Computed values

At the harmonic transition-state theory on optB88-vdW//rev-vdW-DF2 level, the reaction Ir(EtCp)(cod)* → Ir(cod)* + (EtCp)* on Ir(111) precovered with 5.6 CO per nm² (1.61 nm² cell, cod: 1,5-cyclooctadiene) (remark: the same calculation in rev-vdW-DF2 missed its lab check on clean surfaces' barriers; the barrier may be too high, as the path starts above the reactants' lowest state; any barrier to entering the layer is left out; DFT didn't follow the whole path; may be too fast, as any rise to the separated fragments isn't counted) shows a log₁₀ of the reaction probability per gas-surface collision at 300 °C, without blocking by the layer of -3.4.
According to harmonic transition-state theory on optB88-vdW//rev-vdW-DF2, the reaction N2H4* → NH2NH* + H* on Mo(321) precovered with 1.8 acac per nm² (1.67 nm² cell, acac: acetylacetonate) (remark: the same calculation in rev-vdW-DF2 missed its lab check on clean surfaces' barriers; the layer has a lower arrangement that the search missed; any barrier to entering the layer is left out) has a log₁₀ of the reaction probability per gas-surface collision at 300 °C, without blocking by the layer of 0.0.
At the harmonic transition-state theory on rev-vdW-DF2 level, the reaction Ru(chd)(CO)3* → Ru(cyclo[CH2CHCHCHCHCH])(CO)3* + H* on Ru(10-15) precovered with 11.8 H per nm² (1.69 nm² cell, chd: 1,3-cyclohexadiene) (remark: this method missed its lab check on clean surfaces' barriers; may be too fast, as any rise to the separated fragments isn't counted) shows a log₁₀ of the reaction probability per gas-surface collision at 300 °C, without blocking by the layer of 0.0.
According to harmonic transition-state theory on rev-vdW-DF2, the reaction CoCp2* → Co(cyclo[CCHCHCHCH])(Cp)* + H* on Co/Si-terminated CoSi(100) precovered with 2.6 N(CH3)2 per nm² (1.56 nm² of surface per periodic cell) (remark: this method missed its lab check on clean surfaces' barriers; any barrier to entering the layer is left out; may be too fast, as any rise to the separated fragments isn't counted) has a log₁₀ of the reaction probability per gas-surface collision at 300 °C, without blocking by the layer of -0.1.
According to harmonic transition-state theory on RPBE//rev-vdW-DF2, the reaction Si2H6* → SiH3SiH2* + H* on Si-terminated IrSi(011) (axes b < a < c) precovered with 4.4 PF3 per nm² (1.57 nm² cell) (remark: the saddle has no imaginary mode on a rigid slab; any barrier to entering the layer is left out) has a log₁₀ of the reaction probability per gas-surface collision at 300 °C, without blocking by the layer of -15.5.
According to harmonic transition-state theory on rev-vdW-DF2, Si3H8* → SiH3SiH2SiH2* + H* on the Si-terminated tetragonal MoSi2(112) surface with 1.8 C6H6/nm² preadsorbed (1.65 nm² of surface per periodic cell) (remark: this method missed its lab check on clean surfaces' barriers; any barrier to entering the layer is left out) has a log₁₀ of the reaction probability per gas-surface collision at 300 °C, without blocking by the layer of -5.0.
At the harmonic transition-state theory on rev-vdW-DF2 level, the reaction Ni(CH2CHCH2)(Cp)* → Ni(CH2CHCH)(Cp)* + H* on Ni-terminated δ-Ni2Si(100) (axes b < a < c) precovered with 2.9 N(CH3)2 per nm² (1.05 nm² cell) (remark: this method missed its lab check on clean surfaces' barriers; the surface itself rearranges; the layer rearranges into a higher form than its reference, and a lower one may exist; may be too fast, as any rise to the separated fragments isn't counted) shows a log₁₀ of the reaction probability per gas-surface collision at 300 °C, without blocking by the layer of -0.5.
At the harmonic transition-state theory on RPBE//rev-vdW-DF2 level, O2* → 2 O* on Rh(211) with 1.7 nm⁻² of preadsorbed MeCp (1.78 nm² of surface per periodic cell) (remark: the layer has a lower arrangement that the search missed; counts from the reactant's rearranged layer; the top may be too high, as its layer is in a higher form than the reactant's; any barrier to entering the layer is left out) shows a log₁₀ of the reaction probability per gas-surface collision at 300 °C, without blocking by the layer of 0.0.